First-principles data

Within r²SCAN+rVV10, Si(100)-(2×1), with one H on each dimer atom, after replacing 6.8 H per nm² by Cl (1.18 nm² cell) (remark: this method missed its lab check on level shifts) is found to have a vacuum-level shift ΔE_vac from the unmodified surface, with the slab-interior potential as reference of 1.07 eV. Within RPBE//r²SCAN+rVV10, amorphous Al2O3 with F (rearranged, 7.2 HF adsorbed per nm²) (in-plane supercell area: 1.11 nm2) (remark: a rebuilt layer, which a real surface needn't reach; one patch of a glass that a learned potential made) is found to have a vacuum-level shift ΔE_vac from the unmodified surface, with the slab-interior potential as reference of -0.16 eV. the (-111) surface of monoclinic ZrO2, bare at first, then loaded with 5.3 HCl per nm² (in-plane supercell area: 1.33 nm2) was studied in rev-vdW-DF2//r²SCAN+rVV10 (remark: a rebuilt layer, which a real surface needn't reach), where its vacuum-level shift ΔE_vac from the unmodified surface, with the slab-interior potential as reference equals 1.03 eV. initially bare β-Si3N4(10-10), after adsorbing 3.0 HF per nm² (1.32 nm² cell) was studied in HSE06//r²SCAN+rVV10 (remark: a rebuilt layer, which a real surface needn't reach), where its vacuum-level shift ΔE_vac from the unmodified surface, with the slab-interior potential as reference equals -0.26 eV. Within rev-vdW-DF2//r²SCAN+rVV10, hydroxyl-terminated anatase-phase TiO2(001) carrying 4.7 singly coordinated OH groups per nm², after 3.1 OH groups per nm² were each replaced by one Cl (in-plane supercell area: 1.28 nm2) is found to have a vacuum-level shift ΔE_vac from the unmodified surface, with the slab-interior potential as reference of 0.63 eV. initially bare monoclinic HfO2(-111), after adsorbing 1.5 HBr per nm² (1.31 nm² cell) was studied in RPBE//r²SCAN+rVV10, where its vacuum-level shift ΔE_vac from the unmodified surface, with the slab-interior potential as reference equals 0.21 eV.